Simulation summary

- post-perovskite MgNaF₃, holes: r2SCAN + SOC (remark: The holes are so heavy that they may hop rather than move in bands, which the calculation assumes) absolute Seebeck coefficient S(T = 900 K) at doping level N = 1e+18 cm⁻³ 933 μV K⁻¹, absolute Seebeck coefficient S(T = 900 K) at doping level N = 1e+19 cm⁻³ 735 μV K⁻¹, absolute Seebeck coefficient S(T = 900 K) at doping level N = 1e+20 cm⁻³ 537 μV K⁻¹, absolute Seebeck coefficient S(T = 900 K) at doping level N = 1e+21 cm⁻³ 339 μV K⁻¹
- PdSnS (P213), at 600 K: DFT (r2SCAN) median mean free path (MFP) of heat-conducting phonons 67 nm, median velocity of the phonons responsible for heat conduction 2.3 km s⁻¹, median heat-carrier lifetime 29 ps